* PdCu2Sn4 (R-3m): r2SCAN average DOS within approximately ±0.2 eV of the Fermi level 0.350 states/eV per atom
* Mn2Fe5Pd (Imm2): PBEsol (remark: not the ground state) average volume per atom 10.8 Å3/atom
* orthorhombic In4AlAs4Sb (Imm2): PBEsol bulk modulus B 55 GPa
* trigonal CaVAsO6 (P312): PBEsol average volume per atom 11.8 Å3/atom